Computed values

Compound, Case, Method, Remark, Reaction energy of the ligand's uptake [eV]
(-111) surface of β-ZrF4, "reaction Zr* + F* + HBr(g) → ZrBr* + HF(g) at a top Zr atom (originally bonded to 6 F), 1.80 nm² supercell", RPBE//r2SCAN+rVV10, not checked against measurements, 0.37
fivefold-coordinated site on the α-AlF3 (01-12) surface, "reaction Al* + F* + Hacnac(g) → Al(acnac)* + HF(g) (acnac = 4-iminopent-2-en-2-olate) at a top Al atom (originally bonded to 5 F), 1.92 nm² supercell", RPBE//r2SCAN+rVV10, not checked against measurements, 0.18
amorphous Al2O3 with 7.2 F per nm², "reaction Al* + F* + C2H6(g) → Al(C2H5)* + HF(g) at a top Al atom (originally bonded to 2 O and 2 F), 1.11 nm² cell", r2SCAN+rVV10, "not checked against measurements; one patch of a glass that a learned potential made; the surface is metastable, as it has a lower form", 1.97
bare bixbyite In2O3(111), "reaction In* + Hacac(g) → In(acac)* + H* (on O) at a top In atom (originally bonded to 5 O), 1.78 nm² cell", rev-vdW-DF2//r2SCAN+rVV10, not checked against measurements; a state may be metastable, -1.73
HfF4(100), "reaction HfBr* + F* + HBr(g) → HfBr2* + HF(g) at a top Hf atom (originally bonded to 6 F), 1.52 nm² cell", rev-vdW-DF2//r2SCAN+rVV10, not checked against measurements; a state may be metastable, 0.47
"fluorinated monoclinic HfO2(-111), with 18.3 F per nm²", "reaction Hf* + F* + SiI4(g) → HfI* + SiFI3(g) at a top Hf atom (originally bonded to already come out onto the surface, 6.3 Å from its site, and has 6 F), in a rebuilt form of the surface, 1.31 nm² cell", ωB97M-V//r2SCAN+rVV10, "not checked against measurements; the surface has many rebuilt forms, and lower ones may exist; the surface is metastable, as it has a lower form", -0.21
SnF4(001), "reaction Sn* + F* + CH4(g) → Sn(CH3)* + HF(g) at a top Sn atom (originally bonded to 6 F), 1.65 nm² cell", r2SCAN+rVV10, not checked against measurements, 0.17
"fluorinated β-Ga2O3(010), with 11.6 F per nm²", "reaction GaH* + F* + H2(g) → GaH2* + HF(g) at a top Ga atom (originally bonded to 3 F and 2 O), 1.37 nm² cell", RPBE//r2SCAN+rVV10, "not checked against measurements; a state may be metastable; the surface is metastable, as it has a lower form", 1.12
(10-14) surface of NiCl2, "reaction Ni* + Cl* + NH3(g) → Ni(NH2)* + HCl(g) at a top Ni atom (originally bonded to 5 Cl), 1.44 nm² supercell", r2SCAN+rVV10, not checked against measurements, 0.73
(01-12) GaF3 at the fivefold site, "reaction Ga* + F* + CH3OH(g) → Ga(OCH3)* + HF(g) at a top Ga atom (originally bonded to 5 F), 2.01 nm² supercell", ωB97M-V//r2SCAN+rVV10, not checked against measurements, -0.28
(0001) surface of LaF3, "reaction La* + F* + HCl(g) → LaCl* + HF(g) at a top La atom (originally bonded to 9 F), 1.33 nm² supercell", rev-vdW-DF2//r2SCAN+rVV10, not checked against measurements, -0.10
Ir(111) with an adatom, "reaction Ir(hfac)* + Hhfac(g) → Ir(hfac)2* + 0.5 H2(g) at the added Ir atom (originally bonded to 3 Ir), 1.59 nm² cell", RPBE//r2SCAN+rVV10, not checked against measurements, 1.85